First-principles data

Crystal & Space group & Method & Magnetic moment [μB per atom] \\
\hline
Cr2Te2ICl & Pmm2 & r2SCAN+rVV10 & 1.02 \\